DFT results

## Y3Sc7 in C2/m, (110) surface, 9.0 Å film
HISS results
E_vac − E_F: 2.87 eV

## NTiV(1 0 0) surface in No. 129, film thickness 6.0 Å
BEEF-vdW results
E_vac − E_F: 3.65 eV

## LaSi2SrZn2(11-20) surface in No. 164, film thickness 8.4 Å
r2SCAN+D4 results
E_vac − E_F: 3.26 eV

## F6IrK, (11-20) slab, thickness: approx. 8 Å, indexing: ordered cell
optPBE-vdW results
E_vac − E_F: 7.34 eV

## Ge2PdY3Zn3(10-10) surface in No. 189, film thickness 11.8 Å
r2SCAN+D3(BJ) results
E_vac − E_F: 3.01 eV

## LaZrPd2Sb2 in P-3m1, (11-20) surface, 9.1 Å film
optB86b-vdW results
E_vac − E_F: 3.84 eV

## BNb2Ru6(1 1 1) surface in No. 225, film thickness 18.2 Å
r2SCAN+D3(BJ)-ATM results
E_vac − E_F: 4.96 eV

## NbRu3, (0001) slab, roughly 9 Å in thickness, outermost Ru sites occupied by Pt
r2SCAN meta-GGA results
E_vac − E_F: 5.20 eV

## CuNiYZn(11-20) surface in No. 160, film thickness 6.2 Å
HSE06 hybrid DFT results
E_vac − E_F: 3.86 eV

## ordered Hf0.5Zr0.25Ti0.25Te2, nanosheet
DFT-LDA results
E_vac − E_F: 5.12 eV

## ScW(1 0 1) surface in No. 129, film thickness 11.8 Å
HISS results
E_vac − E_F: 3.80 eV

## AgScZn2(1 1 0) surface in No. 225, film thickness 4.5 Å
DFT (PBEsol) results
E_vac − E_F: 4.13 eV

## Zr3Fe2Au in P4/mmm, (101) surface, 8.9 Å film
HSE06 hybrid DFT results
E_vac − E_F: 3.64 eV

## BiGaO4(1 0 0) surface in No. 65, film thickness 9.9 Å
v2-sregTM results
E_vac − E_F: 7.08 eV

## PbTe3(1 0 0) surface in No. 129, film thickness 11.2 Å
r2SCAN meta-GGA results
E_vac − E_F: 4.41 eV

## Al5Pd6(0 0 1) surface in No. 71, film thickness 12.9 Å
DFT (PBEsol) results
E_vac − E_F: 4.82 eV

## Y3AlSe2, (001) film, about 13 Å thick (on the ordered crystal's own axes), with La for the outermost Y
r2SCAN meta-GGA results
remark: doubtful
E_vac − E_F: 2.36 eV

## Cu2NiZn3(10-10) surface in No. 164, film thickness 7.1 Å
r2SCAN meta-GGA results
E_vac − E_F: 4.61 eV

## Ag4AuIn, (100) slab, thickness t ≈ 13 Å (ordered-cell indices), Ni substitution at the outermost Ag sites
HSE06 hybrid DFT results
E_vac − E_F: 4.66 eV

## AlCoCu6(11-20) surface in No. 166, film thickness 10.1 Å
r2SCAN meta-GGA results
remark: doubtful
E_vac − E_F: 4.78 eV

## Al3Zn4(0001) surface in No. 176, film thickness 11.5 Å
HLE17 results
E_vac − E_F: 4.55 eV

## Mg2RhSr(11-20) surface in No. 160, film thickness 6.9 Å
r2SCAN meta-GGA results
E_vac − E_F: 3.09 eV

## FeMnSi2Y(1 0 0) surface in No. 119, film thickness 5.8 Å
DFT (PBEsol) results
E_vac − E_F: 4.03 eV

## GaLaNi2(10-10) surface in No. 194, film thickness 7.2 Å
HSE06 hybrid DFT results
E_vac − E_F: 3.25 eV

## O4WZr(1 1 0) surface in No. 141, film thickness 7.0 Å
r2SCAN+rVV10 results
E_vac − E_F: 3.24 eV

## Ag4Cu(1 0 1) surface in No. 87, film thickness 10.0 Å
r2SCAN meta-GGA results
E_vac − E_F: 3.98 eV

## AlB2-type BaGa2 in P6/mmm, (11-20) surface, 17.5 Å film
vdW-DF-cx results
E_vac − E_F: 2.57 eV

## PdV5(1 1 0) surface in No. 12, film thickness 11.4 Å
DFT (PBEsol) results
E_vac − E_F: 3.76 eV

## TiVO4 in Pmma, (100) surface, 5.7 Å film
r2SCAN meta-GGA results
E_vac − E_F: 4.83 eV

## MgY3Ir2RhZn2 in Amm2, (010) surface, 12.3 Å film
HSE06 hybrid DFT results
E_vac − E_F: 2.93 eV

## CuInSn2(1 1 0) surface in No. 123, film thickness 11.3 Å
DFT (PBEsol) results
E_vac − E_F: 4.15 eV

## GeHfIr(11-20) surface in No. 186, film thickness 10.6 Å
HSE06 hybrid DFT results
remark: doubtful: the cells may differ in a second way, such as a distortion that only some of them made, so their differences needn't come from the stated change
E_vac − E_F: 4.37 eV